Computed values

Compound  Symmetry  Method  net magnetic moment μ [μB per atom]
KMgMnCl$_{5}$  C2/c  r2SCAN+U+rVV10  0.00
C14H26AuF6N10Ni2O4P  P-1  r2SCAN+rVV10  0.00
MnPdPt$_{2}$  P4/mmm  DFT (r2SCAN)  0.00
CsPdI$_{2}$Br$_{6}$  C2  r2SCAN+rVV10  0.00
TiAg$_{3}$Au$_{6}$  P2$_{1}$/m  DFT (r2SCAN)  0.00
Cs$_{3}$Ag$_{2}$CuF$_{9}$  P$\bar{3}$m1  DFT (r2SCAN)  0.07
La$_{2}$CoGaSn  P4/mmm  DFT (r2SCAN)  0.00
YMg3Co8  R3m  DFT (r2SCAN)  1.01
Sc$_{12}$PdIn$_{3}$  P4/mmm  DFT (r2SCAN)  0.34
V4S9Br4  P4/nmm  r2SCAN+rVV10  0.00
ScZr$_{2}$P  Cmcm  DFT (r2SCAN)  0.00
KAg2IrF8  P2/m  DFT (r2SCAN)  0.17